DFT results

When Al4GaAs4Sb (space group Imm2, No. 44) is calculated with PET-OMAD-S (machine-learned potential) (remark: without LO-TO splitting), the highest phonon wavenumber at q = 0 (without LO–TO splitting) is 372 cm^-1.
When AsOF (space group Pna2_1, No. 33) is calculated with rVV10 (remark: doubtful: it relaxed to a cell whose proportions differ from the given one's by over 8%), the cell volume per atom is 16.5 Å3/atom.
We ran GAM on ordered W0.75Mo0.25 (space group Pmm2, No. 25) (remark: doubtful) and found that its density of states within about 0.2 eV of the Fermi energy is 0.339 states/eV per atom.
We ran DFT (r2SCAN) on Nb3Mo3Al2 (space group R32) (on the lattice of W3Mo3Al2) and found that its ab-plane electron-phonon resistivity at 300 K is 84.94 μΩ-cm, its 300 K lattice-scattering resistivity along c is 86.88 μΩ-cm, its electron-phonon coupling strength λ is 0.791 and its electronic mean free path ℓ at 300 K is 1.714 nm.
When In2Al5Sb4As3 (space group R3m) (at 1 GPa) is calculated with DFT (PBEsol), the cell volume per atom is 27.4 Å3/atom.
We ran DFT (r2SCAN) on Al2SrAs2 (space group P6_3/mmc, No. 194) (remark: without LO-TO splitting) and found that its highest phonon wavenumber at q = 0 (without LO–TO splitting) is 423 cm^-1.
We ran r²SCAN+SOC on BiInO2 (space group P6_3/mmc, No. 194) and found that its calculated band-gap energy is 0.00 eV.
We ran DFT (PBEsol) on Au2AgSn (space group Pm) and found that its mean bond length between the Ag site and its 7 nearest neighbours is 2.877 Å.
When GaAlAsSb (space group Pmc21) (+0.5% biaxial strain in the (100) plane) is calculated with DFT (PBEsol) (remark: doubtful: the gap is so narrow that the bands may be crossed or inverted), the calculated direct band gap is 0.121 eV.
We ran DFT (r2SCAN) on YInGaAlP4 (space group Pm) and found that its orientationally averaged effective hole mass (harmonic average) is 0.874 m_e.
We ran TASK on Hf3TiRh2 (space group P4mm) (-2.25% biaxial strain in the (001) plane, other dimensions held) and found that its density of states within about 0.2 eV of the Fermi energy is 0.524 states/eV per atom.
When MgK2C2O6 (space group R-3m, No. 166) is calculated with hybrid DFT (HSE06), the formation energy is -1.99 eV/atom.
When Sn2Si2Ge3C (space group Cmm2, No. 35) is calculated with hybrid DFT (HSE06), the density of states within about 0.4 eV of the Fermi energy is 0.078 states/eV per atom.
We ran DFT (r2SCAN) on SnIn2SrO6 (space group R3, No. 146) and found that its static ε_r is 11.8.
We ran DFT (r2SCAN) on ordered InP0.25Sb0.75 (space group R3m, No. 160) (biaxial ε_∥ = -3%, (0001) plane) and found that its lattice parameter a is 4.388 Å, its unit-cell edge length c is 45.19 Å, its mass per unit volume is 5.657 g/cm3, its mean nearest-neighbour distance is 2.695 Å, its minimum distance from Sb to its nearest neighbors is 2.760 Å and its longest Sb bond length in the first coordination shell is 2.836 Å.
We ran HISS on Sr2Au3Pb (space group R-3m) and found that its bulk modulus B_0 is 57 GPa.